Calculated properties

| compound | symmetry | case | method | remark | result |
|---|---|---|---|---|---|
| RuCo | Cm, #8 | -3% uniaxial strain along [001] | GGA-PBEsol | - | density of states N(E) averaged over approximately E_F ± 0.2 eV 1.278 states/eV per atom; spin polarization near the Fermi level 0.85 %; maximum site-projected spin moment 0.566 Bohr magnetons; strain-induced change in total energy 17.45 meV atom⁻¹; σ (uniaxial, tension positive) -16.07 GPa |
| InGaAlP3 | Cm | +1% uniaxial strain along [010], other dimensions held | PBE+D3(BJ) | doubtful | CBM effective mass 0.37 mₑ |
| Sr2TiSnO6 | I4/m, #87 | -1.5% biaxial strain in the (100) plane | rigid-ion Morse (force field) | doubtful | cell volume per atom 12.5 A^3/atom |
| GaB3P4 | P-43m, #215 | - | GGA-PBEsol | - | cell volume per atom 13.5 A^3/atom |